Computed values

compound; symmetry; case; functional; band gap of the r2SCAN run from which G0W0 starts [eV]
Sr3N2; Ia-3; -; derived from DFT (r²SCAN); 0.71
Ra8Bi4O17; Cm; -; derived from DFT (r²SCAN); 1.35
AgCdInSe3; Cm; -; derived from DFT (r²SCAN); 0.22
Bi2(SO3)2(SO4); C2/c; -; derived from DFT (r²SCAN); 4.04
CuSiO3; Pmma; -; DFT (r²SCAN); 1.66
Tl2S3; Cmc21; -; derived from DFT (r²SCAN); 0.90
Ag2CdSiSeS3; Cm; -; derived from DFT (r²SCAN); 1.20
Tl4SeI2; Cmce; start: r²SCAN; derived from DFT (r²SCAN); 1.04
zinc-blende InP; F-43m; -; derived from DFT (r²SCAN); 1.04
BiIrS; P213; -; derived from DFT (r²SCAN); 1.02
CdSb2O6; P-31m; -; derived from DFT (r²SCAN); 2.42
AgGa3As2Se2; P-4m2; -; derived from DFT (r²SCAN); 0.45